When an indium antisite on the copper site (In_Cu) in Cu₂GaInO₄ (#164) (in the growth that favours it most) is calculated with r²SCAN with HSE06 band edges (remark: further charges may be stable), the defect formation energy at the valence band maximum (q = +2) is 0.86 eV, the defect formation energy at the valence band maximum (q = +1) is 1.52 eV and the defect formation energy at the valence band maximum (q = 0) is 2.76 eV.
When Al migration by the vacancy mechanism in ZnSe (zinc-blende, on Zn's site, paired with a vacancy of Zn, charge -1) is calculated with HSE06 (remark: this method missed its lab check), the three-dimensional diffusion barrier is 1.53 eV.
When the (01-14) surface of TlAl(SO₄)₂ (thallium aluminum sulfate) (#164) (terminated by 2 O over O) is calculated with r²SCAN, the γ_surf is 1.1 J/m2.
When a carbon–indium defect pair (C_O–In_Ga) in beta-gallium oxide is calculated with PBE0 (remark: C_O–In_Ga(+4) may not be converged), the E(+4/+3) - E_VBM is 2.48 eV.